Calculated properties

Within PET-OMat-S (machine-learned potential), CoCu (Amm2) is found to have a bulk modulus of 167 GPa.

Nb₂ReS₆ (Cm) was studied in r2SCAN+D3(BJ), where its bulk modulus equals 57 GPa.

Within PET-OMat-S (machine-learned potential), Ba₂Fe₂O₅ (P4/mmm) (remark: not the ground state) is found to have a bulk modulus of 111 GPa.

IrPd₂NiSi₄ (Pm) was studied in SevenNet-l3i5 (machine-learned potential), where its bulk modulus equals 165 GPa.

Ti₄InO₃ (P6₃/mmc) (keeping the Ti₄InN₃ lattice) was studied in MACE-MPA-0 (machine-learned potential), where its bulk modulus equals 153 GPa.

Within HSE06, LaAg₆Si₂ (P4/mmm) is found to have a bulk modulus of 89 GPa.

Ba₃NbFe₂S₉ (P3̄m1) was studied in PET-OMat-S (machine-learned potential), where its bulk modulus equals 60 GPa.

Within MACE-MPA-0 (machine-learned potential), Co4Cu (R-3m) is found to have a bulk modulus of 187 GPa.

NbRuGe (P6̄m2) was studied in PET-OMAD-S (machine-learned potential), where its bulk modulus equals 208 GPa.

Within PET-OMat-S (machine-learned potential), Cu₂CdTiTe₄ (I4̄2m) is found to have a bulk modulus of 47 GPa.

CdPb₂Br₆ (R3̄m) was studied in rVV10, where its bulk modulus equals 20 GPa.

Nb₄Mo₃Co₂ (P3̄m1) was studied in PET-OMat-S (machine-learned potential), where its bulk modulus equals 191 GPa.